DFT results

Cr3Si (Pm-3n, No. 223) by LDA => DOS near E_F (about ±0.2 eV) 0.678 states/eV per atom